Computed values

With r²SCAN+rVV10, we obtain for Be-doped m-HfO2 (P21/c), 3.12 cat% Be, with 1.56% compensating O vacancies (clamped to the polar phase's (111) plane at +2% biaxial strain, in its own lowest orientation, one quasi-random Hf31BeO63 cell) a Q_Bader(Be), mean of 1.76 e, a Q_Bader(Hf), mean of 2.72 e and a Q_Bader(O), mean of -1.37 e.
Calculations on monoclinic (P21/c) Hf0.5Zr0.5O2 with Be on 6.25% of the cation sites and compensating vacancies on 3.12% of the O sites (stress-free, one quasi-random Hf15Zr15Be2O62 cell) with r²SCAN+rVV10 yield a Q_Bader(Be), mean of 1.76 e, a Q_Bader(Hf), mean of 2.72 e, a Q_Bader(Zr), mean of 2.68 e and a Q_Bader(O), mean of -1.36 e.